DFT results

According to r²SCAN, tetragonal intermetallic FeRhCu [I4mm] has a magnetic moment per atom of 1.34 μB per atom.